Computed values

Compound  Space group  Method  Remark  Energy of mixing from Sb2Te3 and Sb2Se3 in the R-3m structure [meV/atom]
Sb₂TeSe₂  C2/m  HSE06+D3(BJ)  doubtful: it includes the strain energy of another functional's geometry  -3.739